DFT-r2SCAN predicts that Pb2As2O7 in C2/m has a theoretical density of 6.18 g/cm3, an energy relative to competing phases of 41 meV atom⁻¹ and an atomisation energy per atom of 4.23 eV per atom. In experiments on Pb2As2O7 (phase not stated), the density is 6.85 g/cm³ (288 K).

DFT-r2SCAN predicts that Nb16InPbSi6C8 in P-62m has a theoretical density of 7.43 g/cm3, an energy relative to competing phases of 91 meV atom⁻¹, an atomisation energy per atom of 6.72 eV per atom and a total density of states (TDOS) at EF of 0.38 per eV per atom.